DFT results

Compound & Symmetry & Case & Theory & Remark & Result \\
\hline
GaCa$_2$Si & Amm2, #38 & - & DFT-PBEsol & - & density of states N(E) averaged over approximately E$_F$ ± 0.2 eV 0.329 states/eV per atom; average band velocity magnitude at E$_F$ 4.129 10⁵ m/s \\
AgMg$_3$Ca$_2$ & P6$_3$/mmc, #194 & (10-10) surface plane, film thickness 5.3 Å & DFT (LDA) & - & vacuum work function 3.1 eV \\
Cu2AlGaO4 & Imm2 & - & WC & doubtful: it includes the strain energy of another functional's geometry & formation energy from the elements -1.8 eV/atom \\
rutile GeO$_2$ & P4$_2$/mnm, #136 & Ge-site Se, site fraction 1/16 & PET-OMAD-S (machine-learned potential) & - & ΔE$_{sub}$ 4.5 eV \\